According to ωB97X-D3(BJ), the exit-channel complex of the gas-phase Pt(CH$_{2}$CHCH$_{2}$)$_{2}$ + GeH$_{4}$ → PtH(CH$_{2}$CHCH$_{2}$) + GeH$_{3}$CH$_{2}$CHCH$_{2}$ ligand exchange (2S+1 = 1) has a Ge-C bond distance (bond that forms during the reaction) of 1.96 angstrom and a Mayer bond index of the Ge-C bond that the reaction creates of 1.01.